Simulation summary

In-Zn-O in the amorphous phase (In:Zn at. ratio 1:2), In atom (bonded to 5 O; to 6 O without the defect; 2.23 Å from the defect) at an O vacancy (charge +2; the missing O was bonded to 2 In and 2 Zn; nearest metals Zn at 1.7 Å, In at 2.2 Å, In at 2.3 Å, Zn at 2.9 Å and Zn at 3.2 Å) / r2SCAN (remark: not checked against measurements; a learned potential made the glass; without the cell's charged background, about 0.2 eV higher per unit of positive charge; with the core hole its sign may differ) / initial-state In 1s binding-energy shift (relative to its element's mean in the defect-free film): 0.24 eV / initial-state In 1s binding-energy shift (relative to the same atom without the defect): 0.27 eV
In-Ga-O in the amorphous phase (In:Ga at. ratio 1:1), In atom (with a share of the trapped electrons; neighbours O at 2.05, 2.10 and 2.13 Å; nearest metal In at 2.75 Å; 1.56 Å from the defect) at an O vacancy with one H 2.5 Å away (charge -1; as H on metal; the missing O was bonded to 3 In; the metals nearest to the vacant site are In at 1.6 Å, In at 1.9 Å, In at 2.2 Å, Ga at 3.2 Å and In at 3.5 Å) / r2SCAN (remark: not checked against measurements; a learned potential made the glass; metals trap two of the electrons, and in HSE06 such forms are almost never as stable as charge +1; without the cell's charged background, about 0.2 eV higher per unit of positive charge; with the core hole its sign may differ) / initial-state In 1s binding-energy shift (relative to its element's mean in the defect-free film): -0.03 eV / initial-state In 1s binding-energy shift (relative to the same atom without the defect): 0.31 eV